First-principles data

Within rev-vdW-DF2, cyclo-[CH(SiI3)CHCHCHCH] on Si-terminated Mo3Si(110) is found to have a d(I_ads–Mo_surf), shortest of 2.85 angstrom, a shortest adsorbate-surface Si-Si bond length of 2.46 angstrom, a longest I–Si bond in the adsorbed species of 2.82 angstrom, a r(Si–C) within the adsorbate of 1.99 angstrom and a largest C-C bond length inside the adsorbate of 1.49 angstrom.

HI/Mo(110), clean surface (undissociated, 0.89 molecules/nm²) was studied in vdW-DF2 (remark: at best metastable, as a reacted form is lower in r2SCAN+rVV10), where its length of the shortest adsorbate-to-surface I-Mo bond equals 3.00 angstrom.